Computed values

barium ruthenium phosphide (BaRu2P2) (I4/mmm), (0 0 1) surface plane, terminated by half a layer of Ba, with P beneath
functional: r²SCAN
outer atoms move out from slab middle (Ba): -0.35 Å

(10-13) InSiS3 surface (P-31m), S-terminated, with S, half a layer of Si, S, In, S and S beneath
functional: r2SCAN+rVV10
outer atoms move out from slab middle (S): -0.03 Å

(1 0 0) austenitic GaMnNi2 surface, terminated by half a layer of MnGa, with 2 Ni beneath
functional: r²SCAN
outer atoms move out from slab middle (Mn): -0.03 Å
outer atoms move out from slab middle (Ga): -0.16 Å

bismuth gallium sulfide (Bi3GaS6) (Cmc21), (1 3 0) surface plane, S-terminated, with BiS beneath
functional: r2SCAN+rVV10
outer atoms move out from slab middle (S): 0.15 Å